According to r²SCAN+U, CaV3O8 (space group P21/m) has a formation energy of -2.61 eV/atom.

At the DFT-r2SCAN level, GaHg2AgS4 (space group I-4) shows a formation energy of -0.41 eV/atom.

According to DFT-HSE06, IrY2Ge2 (space group C2/m) has a formation energy of -1.05 eV/atom.

According to r²SCAN+rVV10, cubic CoO (space group Fm-3m) has a formation energy of -1.11 eV/atom. In the lab, it shows a formation enthalpy of -237.9 kJ/mol, or -1.233 eV/atom (cubic, 298.15 K).

According to r²SCAN+rVV10, Sc3GeTe2 (space group P-3m1) has a formation energy of -1.25 eV/atom.

At the DFT-r2SCAN level, B-Nb2O5 (space group C2/c) (no spin) shows a formation energy of -2.89 eV/atom. In experiments on Nb2O5 (phase not stated), the formation enthalpy is -454.7 kcal/mol (298 K).

At the DFT-r2SCAN level, Lu16CaO24 (space group R3) (spin polarisation off) shows a formation energy of -3.68 eV/atom.

According to DFT-HSE06, Y16C7PS8 (space group P-1) has a formation energy of -1.54 eV/atom.